Calculated properties

When cluster of 5 Pd atoms on Ru(0001) (energetically preferred 3D or upright adsorption geometry) is calculated with r2SCAN+rVV10, the shortest Pd-Pd distance within the cluster is 2.63 Å, the shortest distance to a surface Ru atom is 2.56 Å, the net Bader charge on the cluster is -0.56 e, the net Hirshfeld spin moment on the cluster is 0.0 μB and the adhesion energy against the free cluster frozen in this shape (positive if bound) is 11.33 eV.